Within rev-vdW-DF2, the (201) surface of RhSi (space group Pnma) (outer planes as cut: RhSi/Rh/Si/Si at depths of 0.0/0.3/0.6/1.0 Å, axes: 5.6 × 3.1 × 6.4 Å) (remark: not checked against measurements) is found to have a γ_surf of 2.47 J m⁻².
Within PBEsol on rescaled r²SCAN geometries, F trapped at a vacancy of N in Ta2N (space group P-31m) (the lowest of the inequivalent N sites, F next to 4 Ta and 2 N, including the vacancy's formation, F taken from HF with release of H2, removed N referred to the pure element) (remark: not checked against measurements) is found to have a solution energy E_sol excluding zero-point energy of 5.39 eV and a dissolution energy with r2SCAN zero-point correction of 5.37 eV.
Within rev-vdW-DF2, atomic Al adlayer on Ir(100) (surface cell area 1.19 nm²) is found to have a surface work function at 11.8 adsorbates/nm² of 4.69 eV, an average Bader charge per adsorbate at a coverage of 11.8 nm⁻² of 1.29 e, a surface work function at 13.4 adsorbates/nm² of 4.72 eV and an average Bader charge per adsorbate at a coverage of 13.4 nm⁻² of 1.16 e.
the reaction 2 Ru(s) + Si2H6(g) → 2 RuSi(s) + 3 H2(g) was studied in RPBE//rev-vdW-DF2 (remark: not checked against measurements), where its electronic contribution to the reaction energy equals -2.54 eV, its Gibbs reaction energy at 200 °C, all gases at 1 bar each equals -3.54 eV, its Gibbs reaction energy at 300 °C, all gases at 1 bar each equals -3.72 eV and its Gibbs reaction energy at 400 °C, all gases at 1 bar each equals -3.91 eV.
Within PBE0-D3(BJ)//ωB97X-D3(BJ), the gas-phase dissociative ionization e⁻ + SeCl(OEt) → SeCl⁺ + OEt + 2 e⁻ (remark: not checked against measurements; a structure keeps a stray imaginary mode) is found to have a thermochemical onset at 0 K of 11.47 eV.
Hf3Ni2Si3 (space group Cmcm) (r2SCAN structure, axes a < b < c) was studied in r²SCAN + Boltzmann transport with a constant mean free path (remark: not checked against measurements), where its Δρ⊥/ρ0 (orbital, averaged over three axes, Bλ = 100 T·nm) equals 1.3 %, its Δρ⊥/ρ0 (orbital, averaged over three axes, Bλ = 1000 T·nm) equals 23 %, its orbital LMR at B × MFP = 100 T nm (mean of three axes) equals 0.53 % and its orbital LMR at B × MFP = 1000 T nm (mean of three axes) equals 9.9 %.
Within ωB97M-V//ωB97X-D3(BJ), the reaction NbF⁺(g) → Nb⁺(g) + F(g) (remark: not checked against measurements; an atom's spin-orbit lowering may be too small) is found to have an E_diss at 0 K of 5.26 eV.
Within LAK on r²SCAN geometries, a Zn atom (bonded to 4 O; 3.69 Å from the defect) at interstitial H (charge -1; as H on metal; nearest metals In at 1.9 Å, In at 2.0 Å, Zn at 3.1 Å, Zn at 3.3 Å and Zn at 3.5 Å) in amorphous indium gallium zinc oxide with an atomic ratio of In:Ga:Zn = 2:1:2 (remark: such values missed their lab check; a learned potential made the glass; usually not the lowest form at this charge; includes a lasting rearrangement of the glass) is found to have a ⁶⁷Zn C_Q of 35.0 MHz.
H bound to the C vacancy in CV (space group Fm-3m) (H coordinated by 6 V) was studied in r²SCAN (remark: run without spin, though r2SCAN would give the crystal moments; rough, from a coarse k-mesh), where its Ω_rel equals -0.2 Å³.
An O atom (bonded to H and C) of intact adsorbed CF3COOH on adsorbate-free Cu (111) facet (adsorbate coverage of 1.14 per nm²) was studied in RPBE ΔSCF on r²SCAN+rVV10 geometries (remark: not checked against measurements), where its XPS chemical shift of O 1s vs. O bonded to H and C in the free CF3COOH molecule, corrected by adding the adsorbate-free surface's work function equals -2.99 eV.
A surface N atom (bonded to 2 H and Si, and to Hf of the adsorbate; level with the adsorbate-free surface's top heavy atom; one of 2 alike) beside intact adsorbed HfCl4 on Si(100)-(2×1), with one NH2 and one H on each dimer, and every NH2 on the same side of the row (coverage 0.85 per nm²) was studied in r²SCAN ΔSCF on r²SCAN+rVV10 geometries (remark: its lab check passed, but had no case like this), where its N 1s binding energy (referenced to the vacuum level of the adsorbate-free surface, calibrated to one measured line) equals 403.08 eV.
Within r²SCAN+rVV10, the reaction SiH4(g) → SiH3* + H* (dissociative adsorption; SiH3 goes to the P atom and H to the Si atom) at the two atoms of one dimer (bare Si and bare P) on clean Si(001)-2×1 (2.36 nm² cell) is found to have a zero-point energy correction to the activation energy from the adsorbed state of -0.01 eV, a zero-point vibrational contribution to the energy of the activated complex, relative to the separated reactants of 0.03 eV, a ΔE_ZPE of adsorption, prior to reaction of 0.03 eV and a change in zero-point energy from the separated reactants to the product of 0.06 eV.
Within PBEsol on r²SCAN+rVV10 geometries, a substrate-free HfO2 film with a thickness of 8 cation layers, cut parallel to the (101) plane of the polar Pca21 crystal (Ps along c, 1 × (Cl⁻ on the + face, H⁺ on the − face) adsorbed per cell of area 36 Å²) (remark: not checked against measurements) is found to have a γ_surf (mean of both faces, relative to the crystal and free HCl at 0 K) of 1.17 J m⁻², a total energy referenced to the bulk monoclinic (P21/c) crystal and isolated HCl molecules at T = 0 K of 393.3 meV per cation, a total energy of the corresponding bulk phase relative to the bulk m-phase (P21/c) of 60.0 meV per cation and an E(products) − E(reactants) per pair of charges put on the faces when the bare slab takes up HCl of -3.616 eV.
Within transition-state theory with Eckart tunneling on r²SCAN-D4//ωB97X-D3(BJ), the gas-phase ligand exchange TaBr5 + SiH3N(CH3)2 → Ta(N(CH3)2)Br4 + SiH3Br (remark: not checked against measurements) is found to have a common logarithm of the high-pressure limiting rate coefficient in cm³ molecule⁻¹ s⁻¹ at 100 °C of -21.3, a common logarithm of the high-pressure limiting rate coefficient in cm³ molecule⁻¹ s⁻¹ at 200 °C of -20.3, a common logarithm of the high-pressure limiting rate coefficient in cm³ molecule⁻¹ s⁻¹ at 300 °C of -19.6 and a common logarithm of the high-pressure limiting rate coefficient in cm³ molecule⁻¹ s⁻¹ at 400 °C of -19.1.
Within r²SCAN + Boltzmann transport with a constant mean free path, Ru2Si2Y (space group I4/mmm) (r2SCAN lattice parameters and atomic positions) (remark: not checked against measurements) is found to have a Δρ⊥/ρ0 (orbital, averaged over three axes, Bλ = 100 T·nm) of 0.36 %, a Δρ⊥/ρ0 (orbital, averaged over three axes, Bλ = 1000 T·nm) of 16 %, an orbital LMR at B × MFP = 100 T nm (mean of three axes) of 0.14 % and an orbital LMR at B × MFP = 1000 T nm (mean of three axes) of 6.4 %.
Within r²SCAN+rVV10, a Mo atom (in ClMoO2; bonded to 2 O and Cl, and to 3 O of the surface) of the adsorbed product of the step O-H* + MoO2Cl2 → O-MoO2Cl* + HCl on GaN(0001) with three OH and one H2O per four outermost Ga atoms, one on each (adsorbate coverage of 0.95 per nm²) (remark: the slab has an unscreened polarization field; the surface is metastable, as it has a lower form; the product may have lower forms) is found to have a shortest Mo–O bond of 1.69 Å, a longest Mo–O bond length of 1.72 Å, a bonded Mo–Cl distance of 2.41 Å, a shortest Mo–O bond length to the surface of 1.84 Å, a max. Mo-O bond length (adsorbate-substrate) of 2.45 Å and a vertical position with respect to the top non-H surface atom prior to adsorption of 1.3 Å.
a Cu adatom on Ti(0001) was studied in r²SCAN+rVV10 (remark: this method missed its lab check on barriers), where its lowest hopping diffusion barrier equals 0.023 eV.
Ta on Al's site in In3AlAs4 (space group P-43m) (an ordered alloy) was studied in HSE06 (remark: spin-orbit coupling matters here, and is left out; less sure for a partly filled d or f shell), where its trap level Et − Ev (2+/+) equals 0.47 eV, its trap depth Ec − Et (2+/+) equals 0.57 eV, its trap level Et − Ev (+/0) equals 0.82 eV and its trap depth Ec − Et (+/0) equals 0.21 eV.
The O knock-on in MgO (space group Fm-3m) (E_PKA = 74 eV, single run, coordination 6 Mg, 184-atom box, 0 K, recoil angle ≈3° to [211] and 33° to a PKA-to-neighbor bond vector, impact parameter b = 1.1 Å for Mg 1.8 Å ahead) was studied in r²SCAN molecular dynamics (remark: the pseudopotentials are a few % off in the closest collision), where its E_kin of the PKA at 28.02 fs equals 5.61 eV, its E_kin of the PKA at 41.25 fs equals 1.99 eV, its E_kin of the PKA at 63.28 fs equals 0.41 eV, its E_kin of the PKA at 94.7 fs equals 0.71 eV, its E_kin of the PKA at 140.41 fs equals 0.26 eV and its E_kin of the PKA at 208.88 fs equals 0.17 eV.
The reaction [C2H3O2]* + Ru(acac)2(CO)2 → [C2H3O2]Ru(acac)2(CO)* + CO (Ru(acac)2(CO)2 = bis(acetylacetonato)dicarbonylruthenium) at a full inhibitor layer of acetic acid (bound by AcOH + OH* → C2H3O2* + H2O; 3.4 per nm²) on amorphous SiO2 with 4.1 OH per 100 Å² of surface (1.45 nm² supercell) was studied in ωB97M-V//r²SCAN+rVV10 (remark: not checked against measurements; one patch of a glass that a learned potential made; the separated products may be too high; the slab has a lower form), where its ΔE_rxn (separated reactants → separated products) equals 0.17 eV.
Within ωB97X-D3(BJ), gaseous RuCl2(CO)4⁻ (doublet, in loosely held pieces, anion of: tetracarbonyldichlororuthenium) is found to have a Ru Hirshfeld charge of 0.25 e, a charge on each chlorine atom by Hirshfeld partitioning of -0.41 e, a spin population (Hirshfeld) of the ruthenium atom of 0.62 and an integrated spin density on each Cl atom (Hirshfeld partitioning) of 0.04.
gaseous MgS (name: magnesium monosulfide) was studied in ωB97X-D3(BJ), where its Mg Hirshfeld charge equals 0.60 e and its S Hirshfeld charge equals -0.60 e.
Within r²SCAN, diffusion of the Al vacancy along the coincidence interface of Al3Sc(111) with Ti(0001) (coincidence lattice with 1:4 surface cells, θ = 0°, ε(Ti) = -1.6%, -1.6%) (remark: this method missed its lab check; an idealized interface) is found to have a barrier height for diffusive migration along [10-1] of 1.14 eV, a barrier height for diffusive migration along [-12-1] of 1.14 eV, a lowest activation energy for migration along the boundary minus that in the bulk of 0.08 eV and a migration barrier in the easiest direction minus the bulk's, plus the segregation energy of 0.35 eV.
The reaction Ta(NMe2)5 → C10H29N5Ta* + H* (by C-H scission; Ta(NMe2)5 = pentakis(dimethylamido)tantalum) at a full inhibitor layer of acetylacetone (enol) (bound by Hacac → C5H7O2* + ½ H2; 2.5 per nm²), less one molecule per cell, on bare (0001) face of ruthenium (cell footprint 1.57 nm², gas pressure set to 10 Pa) was studied in transition-state theory on optB88-vdW//r²SCAN+rVV10 (remark: not checked against measurements; a product has no bond to the surface, and might desorb; assumes that the H is carried off; with estimated vibrations), where its log10 of the net rate per site in s⁻¹ at 150 °C, for this reaction in the absence of competing ones equals -1.1, its log10 of the net rate per site in s⁻¹ at 250 °C, for this reaction in the absence of competing ones equals -2.1 and its log10 of the net rate per site in s⁻¹ at 350 °C, for this reaction in the absence of competing ones equals -2.7.